{"formula": "ScRhZn4", "sg": "F-43m", "xc": "BLYP", "volume [Å³/atom]": 15}
{"formula": "NaAgIn2Se3Te", "sg": "P1", "xc": "SevenNet-l3i5 (machine-learned potential)", "elastic Debye temperature [K]": 143.9}
{"formula": "Sr4Zn", "sg": "I4/m", "xc": "HSE06 hybrid DFT", "volume [Å³/atom]": 46}
{"formula": "SrCuPb", "sg": "I41md", "xc": "r2SCAN meta-GGA", "density [g/cm³]": 7.125, "mean distance to the nearest neighbour [Å]": 2.917, "lattice constant a [Å]": 4.601, "lattice constant c [Å]": 15.78, "mean distance from the Pb site to its 3 nearest neighbours [Å]": 2.643}
{"formula": "Mg3ZnO4", "sg": "Cmmm", "case": "biaxially strained by +3.6% in the (001) plane", "xc": "r2SCAN meta-GGA", "volume [Å³/atom]": 10}
{"formula": "RuPtZnAl", "sg": "F-43m", "xc": "HSE06 hybrid DFT", "density of states within about 0.2 eV of the Fermi level [states/eV per atom]": 0.214, "mean Fermi velocity [10⁵ m/s]": 10.72, "shear modulus (Hill average) [GPa]": 116.1, "Young's modulus (Hill average) [GPa]": 294.9, "elastic constant C11 [GPa]": 353.6, "elastic constant C12 [GPa]": 143.4}
{"formula": "Ti4NiPt3Ge4", "sg": "P-43m", "xc": "DFT-LDA", "remark": "doubtful: it includes the strain energy of another functional's geometry", "formation energy [eV/atom]": -0.9}
{"formula": "LaHfP2", "sg": "R-3m", "xc": "r2SCAN meta-GGA", "formation energy [eV/atom]": -1.6}
{"formula": "LaCu2GeSi", "sg": "I4mm", "xc": "r2SCAN meta-GGA", "resistivity at 300 K [μΩ cm]": 14}
{"formula": "HgZn3S4", "sg": "P-43m", "xc": "MS2", "calculated smallest direct gap [eV]": 1.596}
{"formula": "Hf4N2AsSb", "sg": "P-6m2", "xc": "r2SCAN meta-GGA", "density of states within about 0.2 eV of the Fermi level [states/eV per atom]": 0.295}
{"formula": "Zr3AgZn2", "sg": "P4/mmm", "case": "+1.6% (001) biaxial strain, out-of-plane dimension fixed", "xc": "r2SCAN meta-GGA", "density of states within about 0.2 eV of the Fermi level [states/eV per atom]": 0.646, "energy relative to the unstrained cell [meV/atom]": 6.868, "mean in-plane stress, positive in tension [GPa]": 3.471}
{"formula": "PdHgF6", "sg": "R-3", "case": "on the lattice of NiHgF6", "xc": "r2SCAN+rVV10", "calculated smallest direct gap [eV]": 2.251}
{"formula": "GeSn2", "sg": "P3m1", "case": "+1.5% uniaxial strain along [0001]", "xc": "HSE06 hybrid DFT", "density of states within about 0.4 eV of the Fermi level [states/eV per atom]": 0.079, "energy relative to the unstrained cell [meV/atom]": 1.981, "uniaxial stress, positive in tension [GPa]": 1.363}
{"formula": "PbCl2F", "sg": "I4/mmm", "xc": "r2SCAN meta-GGA", "hole mass (harmonic mean over directions) [m_e]": 0.553}
{"formula": "WMo2VC4", "sg": "Pmm2", "xc": "r2SCAN meta-GGA", "formation energy [eV/atom]": -0.2}
{"formula": "MgZn4Te3Se2", "sg": "P1", "xc": "DFT-LDA", "remark": "doubtful: it includes the strain energy of another functional's geometry", "energy of mixing from MgZn4Se5 and MgZn4Te5 in the I-4 structure [meV/atom]": 19.87}
{"formula": "pyrite-type MgTe2", "sg": "Pa-3", "xc": "r2SCAN meta-GGA", "Poisson's ratio (Hill average)": 0.247, "longitudinal speed of sound in a polycrystal [km/s]": 3.800, "transverse speed of sound in a polycrystal [km/s]": 2.204, "elastic Debye temperature [K]": 235.5}
{"formula": "hexagonal close-packed Ru", "case": "uniaxial [11-20] strain of +3%, laterally clamped", "xc": "r2SCAN meta-GGA", "lowest optical phonon at the zone centre (negative if imaginary) [cm⁻¹]": 188.1}
{"formula": "In5SnBi2SbTe", "sg": "P1", "xc": "HSE06 hybrid DFT", "volume [Å³/atom]": 37}
{"formula": "VTaGe4", "sg": "C2/m", "case": "20 GPa", "xc": "PET-MAD-S 1.6 (machine-learned potential)", "volume [Å³/atom]": 14}
{"formula": "V2NP", "sg": "P63/mmc", "xc": "TPSS", "density of states within about 0.2 eV of the Fermi level [states/eV per atom]": 0.671}
{"formula": "Zn5S2SeTe2", "sg": "R3m", "xc": "Stillinger-Weber (force field)", "volume [Å³/atom]": 24}
{"formula": "BeZn3Te4", "sg": "I-42m", "case": "biaxially strained by -2% in the (001) plane", "xc": "DFT (PBEsol)", "calculated band gap [eV]": 1.7}
{"formula": "La5ScRh2Zn4", "sg": "I4mm", "xc": "PET-MAD-S 1.6 (machine-learned potential)", "highest zone-centre vibration of the computed cell [cm⁻¹]": 173.5}
{"formula": "Cd4SnS5", "sg": "I4/mmm", "xc": "PET-OMAD-S (machine-learned potential)", "remark": "without LO-TO splitting", "highest zone-center phonon [cm-1]": 262}
{"formula": "Ba4MgCd", "sg": "P4/mmm", "xc": "HISS", "calculated band gap [eV]": 0.0}
{"formula": "TiTa2C2", "sg": "Immm", "xc": "vdW-DF-cx", "volume [Å³/atom]": 13}
{"formula": "FrCsPb2F6", "sg": "Fm-3m", "case": "biaxially strained by -2.4% in the (111) plane", "xc": "DFT (PBEsol)", "lowest optical phonon at the zone centre (negative if imaginary) [cm⁻¹]": -71.10}
{"formula": "VNiGa2", "sg": "P4/mmm", "xc": "HSE06 hybrid DFT", "elastic Debye temperature [K]": 432.4}
{"formula": "Be2Zn3S4Se", "sg": "I-4m2", "xc": "r2SCAN+D4", "electron effective mass [m_e]": 0.46}
{"formula": "Sc2HgIn", "sg": "Fm-3m", "xc": "SevenNet-0 (machine-learned potential)", "lowest optical phonon at the zone centre (negative if imaginary) [cm⁻¹]": 68.39}